Computed values

Al₂O₃/Al₀.₂₅Ga₀.₇₅N(0001) stack, O vacancy (charge 0; 2.7 Å into the amorphous Al2O3 from the interface at the Ga face (0001) of Al0.25Ga0.75N; nearest its centre are Al at 1.5 Å, Al at 1.7 Å and Al at 1.9 Å) in a stack
functional: PBEsol on HSE06 geometries
remark: atoms' shifts narrowly missed their lab check; one small model of the interface; the glass has partly ordered; atoms move off their sites
defect-induced initial-state ΔEB(O 1s) for one atom at a distance of 3.2 Å from the defect center: -0.08 eV
defect-induced initial-state Al 2p binding-energy shift for one atom 3.3 Å from the defect center (3rd highest value among 3 site types at that distance): 0.09 eV
initial-state Al 2p BE shift due to the defect for the atom with the 2nd highest of 3 distinct values 3.3 Å from its center: 0.24 eV
initial-state contribution to the defect-induced Al 2p binding-energy shift ΔEB of an individual atom 3.3 Å from the defect center (algebraically largest of 3 distinct shifts at that distance): 0.68 eV
defect-induced initial-state ΔEB(O 1s) for one atom at a distance of 3.4 Å from the defect center: -0.51 eV

second activated complex formed as water breaks the Ge–O bond of Ge(OH)₃-OGe(OH)₃ (a cluster mimicking GeO₂) in an aqueous medium, 4 further explicit waters, in pure water, associative path; at this point: H transfer
functional: B3LYP-D4/C-PCM
germanium–oxygen separation along the bond to the leaving group: 1.824 Å
magnitude of the imaginary wavenumber: 452 cm-1

perovskite CaTiO₃ with 2 Ca replaced by Nd and 2 Ti by Al in a supercell of 8 formula units, single SQS realization in space group Pm, no external stress, a ≤ b ≤ c in the pseudocubic frame
functional: PBEsol
remark: not checked against measurements; the perovskite cell's tilts and polarity may come from its cation order; includes local shifts around the defects
polar displacement parallel to a averaged over titanium sites: 0.000 Å
mean Ti polar displacement along the b axis: 0.019 Å
average polar displacement of Ti along c: 0.012 Å

pristine InAs(110) surface, reaction Si2Cl6 → SiCl3* + SiCl3* (dissociative adsorption; SiCl3 = trichlorosilyl), lateral cell area of 1.57 nm²
functional: HSE06-D3(BJ)//r²SCAN+rVV10
remark: not checked against measurements
adsorption energy before reaction, E(adsorbed) − E(separated): -1.26 eV
E(product) − E(separated reactants): -1.83 eV

dangling bond of Si3≡Si• type near the Si(001)/HfSiO₄ interface, 0.5 Å into the Si from interface 2, the lower (001) face of Si against HfSiO4, total charge 0, reaction: Si• + HCl → Si-Cl + H
functional: HISS + transition-state theory with a kT/h prefactor
remark: one path at one site in one model; a route with other bond changes is lower; the released atom ends up bonded, not free; not checked against measurements
common logarithm of the forward rate coefficient in s⁻¹, with zero-point correction, at 125 °C: 4.4
common logarithm of the forward rate coefficient in s⁻¹, with zero-point correction, at 400 °C: 8.1
log10 k_−1 (k_−1 in s⁻¹, reverse step, ZPE-corrected) at 125 °C: -14.3
log10 k_−1 (k_−1 in s⁻¹, reverse step, ZPE-corrected) at 400 °C: -2.9

a-InGaZnO (In:Ga:Zn = 2:1:1), metal with a share of the trapped electrons at an O vacancy (charge 0)
functional: HSE06 ΔSCF on r²SCAN geometries
remark: not checked against measurements; a learned potential made the glass; some sites may ionize in a larger cell; some sites include a lasting rearrangement of the glass
site-averaged In 3d CLS in 5-fold oxygen coordination (10 sites, site BE minus mean In BE in the defect-free film): -0.47 eV

pristine Ru(0001) slab, band of the umbrella of CH3 bonded to N (mixed with the antisymmetric deformation of CH3 bonded to N; 7 modes per cell) at the reacting site after the step Ti(NMe2)4 → Ti(NMe2)3* + NMe2*, A_cell = 1.0 nm²
functional: rev-vdW-DF2
remark: not checked against measurements; the product may have lower forms
IIR per cell (E ⊥ surface): 2.3 km/mol

adsorbed Zn monomer on Si(100)-(2×1) with one H at each end of every surface dimer, unreacted adsorbed state
functional: HSE06+D3(BJ)//r²SCAN+rVV10
remark: the same calculation in r2SCAN+rVV10 missed its lab check
−E_ads, relative to the free atom (positive for stable adsorption): 0.44 eV